Within EAM (force field), L12 PdPt3 is found to have a volume of 14.9 Å³ per atom.
Within GFN1-xTB (tight binding), In6AlGaP8 in #6 is found to have a volume of 25.2 Å³ per atom.